{"compound": "strontium hexafluorozirconate (SrZrF6)", "space_group": "Cmme", "system": "Sr interstitial", "method": "r²SCAN with HSE06 band edges", "remark": "further charges may be stable", "number of unpaired electrons in the +2 charge state": 0.00, "number of unpaired electrons in the +1 charge state": 1, "number of unpaired electrons in the 0 charge state": 0.00}
{"compound": "Ti3AlC2", "space_group": "P63/mmc", "system": "dilute Cu solute", "method": "r2SCAN meta-GGA", "remark": "it replaces Al; with a chemical potential of -0.78 eV for the replaced atom", "solution enthalpy referenced to the pure solute element [eV]": 0.75}
{"compound": "TiSrSi2O7", "space_group": "Cmcm", "system": "(010) surface plane, terminated by Sr over 4 O", "method": "r2SCAN meta-GGA", "E_surf [J/m2]": 0.41}
{"compound": "GeSi2As3", "space_group": "C2/m", "system": "self-trapped electron", "method": "r²SCAN+rVV10", "remark": "no self-trapped carrier was found", "energy gain of the trapped state over the delocalized state [eV]": 0.00}
{"compound": "Zr5TiZn4", "space_group": "P4/mmm", "system": "(001) surface, ending in Zn over Zr, Zn, Zr, Zn, Zr and Zn", "method": "r2SCAN meta-GGA", "workfunction [eV]": 4.27}
{"compound": "bromellite (beryllium monoxide)", "system": "oxygen divacancy", "method": "HSE06 hybrid DFT", "remark": "v_O–v_O(+4) may not be converged; shallow levels aren't counted", "most positive stable net charge [e]": 4}
{"compound": "indium gallium zinc oxide (InGaZnO4)", "space_group": "P2/m", "system": "complex of a Hf dopant on an In site and a Si dopant on a Ga site, modeled as an ordered alloy", "method": "HSE06 hybrid DFT", "E_bind (> 0 is attractive) for Hf_{In}• + Si_{Ga}• ⇌ (Hf_{In}-Si_{Ga})•• [eV]": -0.13}
{"compound": "alpha-quartz SiO2", "space_group": "P3221", "system": "S on O's site next to interstitial Na", "method": "r2SCAN meta-GGA", "E_bind (> 0 is attractive) for S_{O}× + Na_{i}× ⇌ (S_{O}-Na_{i})× [eV]": 0.46}
{"compound": "tetragonal copper cadmium germanium selenide", "system": "Ge-site vacancy, Δμ at the growth limit of lowest defect ΔHf", "method": "r²SCAN with HSE06 band edges", "formation energy with the Fermi level at midgap [eV]": 3.19}
{"compound": "YTi0.25Al0.75O3", "space_group": "Pnma", "system": "random alloy", "method": "r²SCAN+U", "average magnitude of the local Ti spin moment (atomic spheres) [Bohr magnetons]": 0.66}
{"compound": "gahnite (zinc aluminate)", "observed": "formation enthalpy = -2071.1 kJ/mol (cubic, 298 K)", "method": "r2SCAN meta-GGA", "ΔEf [eV/atom]": -2.90}
{"compound": "Ti-W compound Ti3W", "space_group": "P2_1/m", "system": "(20-3) surface plane, terminated by Ti (out of Ti3W) over Ti2W (out of Ti3W) and Ti3W", "method": "r2SCAN meta-GGA", "workfunction [eV]": 3.39}
{"compound": "rutile tin(IV) oxide", "space_group": "P4_2/mnm", "system": "complex of an Al dopant on a Sn site and a Ga dopant on a Sn site", "method": "r2SCAN meta-GGA", "double acceptor level (2-/-) above Ev [eV]": 0.72}
{"compound": "Ca2Ge", "space_group": "Fm-3m", "system": "Li on Ca's site, in the growth that favours it most", "method": "r²SCAN with HSE06 band edges", "formation energy with the Fermi level at midgap [eV]": 0.94}
{"compound": "barium strontium oxide BaSr4O5", "space_group": "C2/m", "system": "(31-2) surface plane, terminated by BaSr4O5 over BaSr4O5, from the bulk band edges", "method": "HSE06 hybrid DFT", "valence band maximum below the vacuum level [eV]": 4.46}
{"compound": "lead zirconate titanate 50/50 (Pb2ZrTiO6)", "space_group": "P4mm", "system": "Nb dopant on a Zr site", "method": "DD-RSH-CAM", "remark": "further charges may be stable", "donor level (0/+) above Ev [eV]": 3.19, "donor level (0/+) below Ec [eV]": 0.70}
{"compound": "GeSn (Sn fraction 0.633)", "space_group": "Fd-3m", "system": "random alloy", "method": "HSE06 hybrid DFT", "calculated band gap with SOC [eV]": 0.00, "calculated band gap bowing parameter [eV]": 1.75}
{"compound": "Mg6CdZnO8", "space_group": "P4/mmm", "system": "Zn vacancy", "method": "DD-RSH-CAM", "remark": "further charges may be stable", "transition level (-/2+) above Ev [eV]": 0.33, "transition level (-/2+) below Ec [eV]": 4.27, "double acceptor level (2-/-) above Ev [eV]": 0.47, "double acceptor level (2-/-) below Ec [eV]": 4.12}
{"compound": "sodium aluminum sulfide Na3AlS3", "space_group": "P2_1/c", "system": "(10-2) surface plane, terminated by Na over Na, from the bulk band edges", "method": "HSE06 hybrid DFT", "valence band maximum below the vacuum level [eV]": 5.16}
{"compound": "Ni0.75Cr0.25O", "space_group": "Fm-3m", "system": "random alloy", "method": "r²SCAN+U", "remark": "The cell didn't keep the structure that is given, since it was strained by 4%, so its values are those of a distorted form", "ΔEf [eV/atom]": -1.32}
{"compound": "lutetium orthoniobate (LuNbO4)", "space_group": "P2/c", "system": "Zr dopant on a Lu site", "method": "HSE06 hybrid DFT", "remark": "further charges may be stable", "donor level (0/+) above Ev [eV]": 4.15, "donor level (0/+) below Ec [eV]": 0.83}
{"compound": "neodymium beryllium chromium sulfide Nd3BeCrS7", "space_group": "P6_3", "system": "(10-10) surface plane, terminated by Nd over S, S and BeS, from the bulk band edges", "method": "r2SCAN meta-GGA", "remark": "4f levels left out", "valence band maximum below the vacuum level [eV]": 2.75}
{"compound": "YAgW2O8", "space_group": "C2/m", "system": "(110) surface, ending in O over O and YAgO2", "method": "r2SCAN meta-GGA", "E_surf [J/m2]": 0.56}
{"compound": "calcium metavanadate (CaV2O6)", "space_group": "C2/m", "system": "Cl dopant on an O site, site multiplicity 4, Wyckoff letter i, coordinates 0.09, 0, 0.73", "method": "HSE06 hybrid DFT", "donor level (0/+) above Ev [eV]": 2.19, "donor level (0/+) below Ec [eV]": 2.31}
{"compound": "V3Fe", "space_group": "Pm-3n", "system": "(110) surface, ending in half a plane of V over V and Fe", "method": "r2SCAN meta-GGA", "E_surf [J/m2]": 3.01}
{"compound": "BaNi2Ge2", "space_group": "Pnma", "system": "(100) surface, ending in 2 Ge over BaNi2", "method": "r2SCAN meta-GGA", "workfunction [eV]": 4.10}
{"compound": "Ga5As3S3", "space_group": "Pmm2", "system": "O dopant on an As site, 1c site (0.5, 0, 0.26), most favorable growth conditions for this defect", "method": "r²SCAN with HSE06 band edges", "formation energy at the VBM for charge state +1 [eV]": 1.20, "formation energy at the VBM for charge state 0 [eV]": 2.20, "formation energy at the VBM for charge state -1 [eV]": 2.98}
{"compound": "Cu4KAsS4", "space_group": "P2_1", "system": "Mg dopant on a Cu site, site 2a: 0.42 0.12 0.87", "method": "DD-RSH-CAM", "remark": "further charges may be stable", "transition level (-/+) above Ev [eV]": 1.96, "transition level (-/+) below Ec [eV]": 0.83}
{"compound": "GaGeO3", "space_group": "P-31m", "system": "Ga-site vacancy", "method": "r²SCAN with HSE06 band edges", "number of unpaired electrons in the -2 charge state": 1, "number of unpaired electrons in the -3 charge state": 0.00}
{"compound": "Ag2VO6As", "space_group": "P-1", "system": "Sr dopant on an Ag site, site multiplicity 2, Wyckoff letter i, coordinates 0.31, 0.6, 0.65", "method": "r²SCAN with HSE06 band edges", "remark": "further charges may be stable", "number of unpaired electrons in the +1 charge state": 0.00, "number of unpaired electrons in the 0 charge state": 1}
{"compound": "mercury beryllium selenide HgBeSe2", "space_group": "Pna2_1", "system": "N dopant on a Se site, 4a position (0.05, 0.6, 0.67), optimal growth conditions for forming this defect", "method": "r²SCAN with HSE06 band edges", "formation energy at the VBM for charge state +1 [eV]": 2.90, "formation energy at the VBM for charge state -1 [eV]": 3.38}
{"compound": "PZT 25/75 (Pb4ZrTi3O12)", "space_group": "I4mm", "system": "Al dopant on a Zr site", "method": "HSE06 hybrid DFT", "remark": "further charges may be stable", "transition level (-/+) above Ev [eV]": 0.11, "transition level (-/+) below Ec [eV]": 3.22}